Computed values

formula, symmetry, functional, volume [Å³ per atom]
Pb2CoWO6, #146, PBE, 13